Calculations on W_Ge-doped rutile-type GeO2 (P42/mnm) at 4.17% Ge-site occupancy (1.5×10^21 cm^-3) (periodic array of neutral dopants, at the undoped r2SCAN lattice, site symmetry mmm, no spin-orbit coupling) with r2SCAN (remark: not checked against measurements; another form is close in energy, and other methods may prefer it; dopant states pin the Fermi level, so the carrier count is an estimate) yield a Ē_d,maj − EV of the lowest W d level in the CB of 2.79 eV, an onset of the lowest majority-spin W d-derived states in the conduction band above the VBM of 2.76 eV, a top of the lowest W d level for majority spin inside the conduction band, VBM-referenced of 2.84 eV, an occupation of the lowest majority-spin W d state in the CB of 94 % and a localisation on the W atom of the lowest majority-spin W d band in the conduction band of 69 %.